Calculated properties

When monoclinic Cd5Au2I10Br2 (C2, No. 5) is calculated with DFT (PBE), the formation energy is -0.54 eV/atom.
When triclinic Ba3Pt3F16 (P-1, No. 2) is calculated with r2SCAN meta-GGA, the volume is 15.1 Å³/atom.